Calculated properties

Formula; Space group; Method; Result
Ti3Ga(100); I4/mmm; r2SCAN meta-GGA; surface formation energy 1.94 J/m²
Heusler Fe2VGa(311); -; r²SCAN+rVV10; surface formation energy 2.85 J/m²
ZnAl2GeAs4; P-42m; HSE06 hybrid DFT; calculated energy gap 0.44 eV
Rb6K12Tm6RhV11O48; P31m; r2SCAN meta-GGA; atomic volume 16.3 Å^3/atom